compound	symmetry	system	theory	remark	result
ordered Mg0.125Cd0.375Zn0.5Se	P3m1, No. 156	-	revPBE+D3(BJ)	-	reciprocal of the direction-averaged inverse hole effective mass 0.273 m_0
Si3Ge2Sn	Cm	-	rSCAN	doubtful: the gap is so narrow that the bands may be inverted	reciprocal of the direction-averaged inverse hole effective mass 0.135 m_0
Sn2PtS3Se3	Cm	-	LDA	-	reciprocal of the direction-averaged inverse hole effective mass 0.352 m_0
ordered Cs2Sn0.5Ge0.5I3.5Cl2.5	P1, No. 1	-	LDA	doubtful	reciprocal of the direction-averaged inverse hole effective mass 0.862 m_0
BN (boron nitride)	P-6m2, No. 187	-	PBEsol	doubtful	reciprocal of the direction-averaged inverse hole effective mass 0.904 m_0
ordered Cd0.5Zn0.5SnO3	R3, No. 146	-	r2SCAN	-	reciprocal of the direction-averaged inverse hole effective mass 2.577 m_0
Al3In2GaTe2Se4	-	2D slab	PBEsol	-	reciprocal of the direction-averaged inverse hole effective mass 2.063 m_0; mixing energy relative to isostructural In5GaTe2Se4 and Al5GaTe2Se4 sheets -6.570 meV per atom
ordered GeS0.5Se0.5	P2_1/m, No. 11	-	LDA	-	reciprocal of the direction-averaged inverse hole effective mass 0.466 m_0
SnSSe	P21/m	sheet, 1 layer	PBE+D3(BJ)	-	reciprocal of the direction-averaged inverse hole effective mass 0.495 m_0
SnPb3F8	Pm-3m	-	WC	-	reciprocal of the direction-averaged inverse hole effective mass 2.293 m_0
ordered In0.5Ga0.5Se0.5Te0.5	Cm, No. 8	2D slab, 3L	PBE+D3(BJ)	-	reciprocal of the direction-averaged inverse hole effective mass 1.345 m_0
InAlO3	R32	-	PBEsol	doubtful	reciprocal of the direction-averaged inverse hole effective mass 1.714 m_0
cesium silver antimony chloride double perovskite	-	-	PBEsol+D3	-	reciprocal of the direction-averaged inverse hole effective mass 0.346 m_0
ordered W0.75Mo0.25S1.75Te0.25	Cm, No. 8	2D slab, 2L	r2SCAN+D3(BJ)	-	reciprocal of the direction-averaged inverse hole effective mass 1.302 m_0
2H-WSSe	-	2D slab, 1 ML	r2SCAN	doubtful	reciprocal of the direction-averaged inverse hole effective mass 0.442 m_0
ordered Al0.125In0.125Ga0.75N	Cm, No. 8	-	PBEsol	-	reciprocal of the direction-averaged inverse hole effective mass 0.507 m_0; ΔH_mix relative to InGa3N4 (Cm) and AlGa3N4 (Cm) 4.402 meV per atom
Ga2TeSSe	Cc, No. 9	-	PBE	-	reciprocal of the direction-averaged inverse hole effective mass 0.338 m_0; ΔH_mix relative to Ga2S2Se (Cc) and Ga2Te2Se (Cc) 23.92 meV per atom
SrMgHfTiO6	Pmmm	-	LAK	doubtful	reciprocal of the direction-averaged inverse hole effective mass 1.389 m_0
Pb8Se5S3	-	sheet	optB88-vdW	-	reciprocal of the direction-averaged inverse hole effective mass 0.167 m_0
H5As3O10 (triarsenic acid)	P-1, No. 2	-	rev-vdW-DF2	doubtful	reciprocal of the direction-averaged inverse hole effective mass 5.198 m_0
Cu3Al2InO6	C2/m	-	PBE+D3	doubtful	reciprocal of the direction-averaged inverse hole effective mass 1.208 m_0
ordered Ge1.5Si1.5N4	R-3m, No. 166	-	revPBE	-	reciprocal of the direction-averaged inverse hole effective mass 0.840 m_0
Hf2TiS6	C2/m, No. 12	-	PBE+D3(BJ)	-	reciprocal of the direction-averaged inverse hole effective mass 0.565 m_0
ordered Sn0.5Si0.5O2	I4_1md, No. 109	-	TPSS	-	reciprocal of the direction-averaged inverse hole effective mass 1.377 m_0